Q: What does AM05 give for a neutral potassium vacancy (V_K) (12-fold site) in K3NiO2 in P4_2/mnm (vs. pure elements, 24 atoms/cell) (remark: doubtful: it includes the strain energy of another functional's geometry)?
A: The formation energy is 0.36 eV.

Q: What does SOGGA give for a neutral gold-on-scandium antisite defect (Au_Sc) in ScAu4Zn2Al in R-3m (vs. pure elements, 32 atoms/cell) (remark: doubtful: it includes the strain energy of another functional's geometry)?
A: The formation energy is 2.13 eV.

Q: What does PET-MAD-S 1.6 (machine-learned potential) give for a neutral interstitial hydrogen atom (H_i) in Ta5AlSi2 in I4/mcm (vs. pure elements, 32 atoms/cell)?
A: The formation energy is -0.31 eV.

Q: What does DFT (PBEsol) give for a neutral carbon vacancy (Vac_C) (site 2 of 2) in Ta3Nb2VC6 in C2/m (vs. pure elements, 36 atoms/cell)?
A: The formation energy is 0.32 eV.

Q: What does DFT-LDA give for a neutral antimony vacancy (V_Sb) (site 5 of 6) in a sheet of Sb6S4Te5 (vs. pure elements, 30 atoms/cell) (remark: doubtful: it includes the strain energy of another functional's geometry)?
A: The formation energy is 1.70 eV.

Q: What does BEEF-vdW give for a neutral tin vacancy (V_Sn) in ZrPdSn in P6_3/mmc (vs. pure elements, 36 atoms/cell) (remark: doubtful: it includes the strain energy of another functional's geometry)?
A: The formation energy is 1.98 eV.

Q: What does rev-vdW-DF2 give for a neutral bismuth-on-hafnium antisite defect (Bi_Hf) (site 1 of 2) in Hf4SnC2Bi in P-6m2 (vs. pure elements, 32 atoms/cell) (remark: doubtful: it includes the strain energy of another functional's geometry)?
A: The formation energy is 4.80 eV.

Q: What does HSE06 hybrid DFT give for a neutral cobalt vacancy (V_Co) in Ta4IrCo in P4/mcc (vs. pure elements, 24 atoms/cell) (remark: doubtful: it includes the strain energy of another functional's geometry)?
A: The formation energy is 2.65 eV.

Q: What does HSE06 hybrid DFT give for a neutral Se vacancy (site 5 of 5) in Cs2PSe5 in P-1 (32-atom cell, from the pure elements) (remark: doubtful: it includes the strain energy of another functional's geometry)?
A: The formation energy is 0.39 eV.

Q: What does vdW-DF2 give for a neutral antimony vacancy (V_Sb) (site 2 of 7) in In5Al3PSb7 in Pm (vs. pure elements, 32 atoms/cell) (remark: doubtful: it includes the strain energy of another functional's geometry)?
A: The formation energy is 1.22 eV.

Q: What does r2SCAN meta-GGA give for a neutral rubidium vacancy (V_Rb) in Rb2TcF6 in P-3m1 (vs. pure elements, 27 atoms/cell)?
A: The formation energy is 3.88 eV.

Q: What does AM05 give for a neutral hafnium vacancy (V_Hf) in C15 HfCr2 (Hf-rich environment, 24 atoms per supercell) (remark: doubtful: it includes the strain energy of another functional's geometry)?
A: The formation energy is 5.92 eV.

Task: estimate the HSE06 hybrid DFT result for a neutral tin-on-zinc antisite defect (Sn_Zn) in SnZnSe2 in Pmmn (vs. pure elements, 32 atoms/cell) (remark: doubtful: it includes the strain energy of another functional's geometry).
Answer: formation energy 1.65 eV

Task: estimate the HSE06 hybrid DFT result for a neutral molybdenum-on-tantalum antisite defect (Mo_Ta) in TiTaMo2 in P4/mmm (vs. pure elements, 32 atoms/cell) (remark: doubtful: it includes the strain energy of another functional's geometry).
Answer: formation energy -0.06 eV

Task: estimate the DFT (PBEsol) result for a neutral Ti-on-Ge antisite (5-fold site) in ZrTiGe2O8 in Cm (36-atom cell, from the pure elements).
Answer: formation energy -4.62 eV

Task: estimate the r²SCAN+rVV10 result for a neutral oxygen vacancy (Vac_O) (site 1 of 4) in MnVP2O8F2 in P-1 (vs. pure elements, 28 atoms/cell) (remark: doubtful: it includes the strain energy of another functional's geometry).
Answer: formation energy 2.63 eV

Q: What does r²SCAN+rVV10 give for a neutral silicon vacancy (V_Si) (5-fold site) in MgLa2Rh4Si3 in P-4m2 (vs. pure elements, 30 atoms/cell) (remark: doubtful: it includes the strain energy of another functional's geometry)?
A: The formation energy is 3.43 eV.

Q: What does rSCAN give for the neutral potassium self-interstitial (K_i) in KAgSiF6 in P312 (vs. pure elements, 27 atoms/cell) (remark: doubtful: it includes the strain energy of another functional's geometry)?
A: The formation energy is -1.14 eV.

Q: What does mBEEF give for the neutral iridium self-interstitial (Ir_i) in Mg3Y3IrPt2 in P31m (vs. pure elements, 27 atoms/cell) (remark: doubtful: it includes the strain energy of another functional's geometry)?
A: The formation energy is 1.74 eV.

Task: estimate the r²SCAN+D4 result for a neutral oxygen vacancy (V_O) (6-fold site) in Sr2AlBiO6 in I4/m (vs. pure elements, 30 atoms/cell).
Answer: formation energy 2.97 eV

Task: estimate the HSE06 hybrid DFT result for a neutral copper vacancy (V_Cu) (site 3 of 3) in Ti5Cu3Al2 in P3m1 (vs. pure elements, 40 atoms/cell) (remark: doubtful: it includes the strain energy of another functional's geometry).
Answer: formation energy 1.26 eV

Q: What does r²SCAN+SOC give for a neutral gold vacancy (V_Au) in BaAu3Ga2 in P6/mmm (vs. pure elements, 36 atoms/cell) (remark: doubtful: it includes the strain energy of another functional's geometry)?
A: The formation energy is 0.71 eV.

Q: What does HSE06 hybrid DFT give for a neutral yttrium vacancy (V_Y) (13-fold site) in Y8Te in P-62m (Y-rich environment, 27 atoms per supercell) (remark: doubtful: it includes the strain energy of another functional's geometry)?
A: The formation energy is 2.32 eV.

Task: estimate the SCAN+rVV10 result for a neutral Sb-on-P antisite (site 3 of 4) in Ga7P4Sb3 in Cm (42-atom cell, from the pure elements) (remark: doubtful: it includes the strain energy of another functional's geometry).
Answer: formation energy 0.44 eV